First-principles data

- BO₂N, two-dimensional crystal: SevenNet-0 (machine-learned potential) (remark: without LO-TO splitting) maximum zone-center phonon frequency (no LO-TO splitting) 1043 cm^-1